r²SCAN-D4/SMD//B3LYP-D4 predicts that the aqueous cleavage of the Si-O bond of Si(OH)3-OC(O)CH3 (a cluster model of deposited SiO2) by F⁻ (3 further explicit waters, etchant at 1 mol/L, associative path) (remark: this method missed its lab check) has a ΔG(separated reactants → reactant complex) at 25 °C of -3.8 kJ mol⁻¹, a first transition-state free energy referenced to the reactants at infinite separation (silicon–fluorine bond formation, 25 °C) of 21.9 kJ mol⁻¹, a Gibbs free energy of the intermediate (adduct) relative to the separated reactants at 25 °C of -14.4 kJ mol⁻¹, a Gibbs free energy of TS2 (Si–O bond cleavage) relative to the separated reactants at 25 °C of -10.3 kJ mol⁻¹ and a free energy of the product complex with respect to the isolated reactants at 25 °C of -35.6 kJ mol⁻¹.

ωB97M-V/C-PCM//B3LYP-D4 predicts that the aqueous cleavage of the Ga-N bond of Ga(OH)F(H2O)-NHGa(OH)2(H2O) (a cluster model of GaN) by HF2⁻ (3 further explicit waters, etchant at 1 mol/L, a path on which the metal first binds the new group) (remark: this method missed its lab check; the change with temperature is unreliable; the metal has fewer neighbors than in many solids, so may react far more easily than its film; the metal may hold too few waters; ωB97M-V's barriers on metals are below measured ones; forms with a further bridge, which can be much lower, were left out) has a lg(k/s⁻¹) per bond from Eyring theory at 80 °C and c(etchant) = 1 mol/L of 3.2.

rev-vdW-DF2 with HSE06 band edges predicts that the Ag(i) defect in ferroelectric LiTaO3 (with the pure elements as reservoirs) (remark: a lower state may be missing; the guest may have taken a host atom's site; not checked against measurements) has a formation energy with the Fermi level at midgap of 2.23 eV and an equilibrium charge state for a mid-gap Fermi level of 1 e.

HSE06 on r²SCAN geometries predicts that a Zn atom (bonded to 4 O; 2.35 Å from the defect) at interstitial H (charge -1; as a hydroxyl; nearest metals Zn at 2.2 Å, Zn at 2.4 Å, Zn at 2.5 Å, In at 2.7 Å and In at 2.7 Å) in amorphous indium-zinc oxide (1:2 In:Zn) (remark: such values missed their lab check; a learned potential made the glass; metals trap two of the electrons, and in HSE06 such forms are almost never as stable as charge +1; includes a lasting rearrangement of the glass) has a ⁶⁷Zn NQCC (C_Q) of -10.5 MHz.